First-principles data

At the r2SCAN level, Mg5 Pb2 Se7 [R-3m] shows a calculated density of 5.62 g/cm3, an energy relative to the most stable decomposition products of 46 meV per atom and a cohesive energy of 3.48 eV/atom.